| Compound | Space group | Functional | Formation energy [eV per atom] |
|---|---|---|---|
| magnesium aluminum sulfide (MgAl2S4) | R-3m, #166 | r2SCAN+rVV10 | -1.38 |
| Ca6MgHg2 intermetallic | I4/mcm, #140 | DFT (r2SCAN) | -0.29 |